Within PBEsol on rescaled r²SCAN geometries, a substrate-free layer, 0.46 nm thick, parallel to the (0001) plane of titanium in P63/mmc (thickness of 2 atomic planes) (remark: not checked against measurements) is found to have an energy per atom relative to the bulk crystal at 0 K of 0.941 eV/atom and a surface excess energy based on nominal area at 0 K of 2.07 J/m².